First-principles data

compound	space group	case	theory	remark	result
TaRh3	P63/mmc	(0001) surface, 8.8 Å film	optB88-vdW	-	density of states within about 0.2 eV of the Fermi level 1.187 states/eV per atom
La3GeS2	No. 71	-	DFT (PBEsol)	-	density of states within about 0.2 eV of the Fermi level 0.361 states/eV per atom; shear modulus (Hill average) 42.12 GPa; Young's modulus (Hill average) 106.5 GPa; Poisson's ratio (Hill average) 0.265; longitudinal speed of sound in a polycrystal 4.746 km/s; transverse speed of sound in a polycrystal 2.686 km/s
LaRhNP (100)	No. 129	film thickness 7.8 Å	DFT (PBEsol)	-	density of states within about 0.2 eV of the Fermi level 0.573 states/eV per atom
Fe4Ge (110)	No. 87	film thickness 13.1 Å	DFT (PBEsol)	-	density of states within about 0.2 eV of the Fermi level 0.796 states/eV per atom; spin polarisation near the Fermi level -13.65 %; largest spin moment on one atom 2.580 μB
VMoN	No. 129	-	vdW-DF2	-	density of states within about 0.2 eV of the Fermi level 0.629 states/eV per atom
Ag4Cu (001)	No. 15	film thickness 6.9 Å	HSE06 hybrid DFT	-	density of states within about 0.2 eV of the Fermi level 0.272 states/eV per atom
LaIrGeN (100)	No. 129	film thickness 8.1 Å	DFT (PBEsol)	-	density of states within about 0.2 eV of the Fermi level 0.304 states/eV per atom
CuIn	-	(10-10)-oriented slab, ~11 Å thick, outermost In replaced by Au	optB86b-vdW	-	density of states within about 0.2 eV of the Fermi level 0.396 states/eV per atom
UWC2 (001)	No. 62	film thickness 5.5 Å	r2SCAN+D3(BJ)	-	density of states within about 0.2 eV of the Fermi level 0.953 states/eV per atom
Ta2Pd4Au3	No. 12	-	HSE06 hybrid DFT	-	density of states within about 0.2 eV of the Fermi level 0.219 states/eV per atom
Sc3ZnAl3Ge2 (10-10)	No. 189	film thickness 17.6 Å	HISS	-	density of states within about 0.2 eV of the Fermi level 0.284 states/eV per atom
AgIn4 (100)	No. 87	film thickness 10.3 Å	DFT-LDA	doubtful	density of states within about 0.2 eV of the Fermi level 0.376 states/eV per atom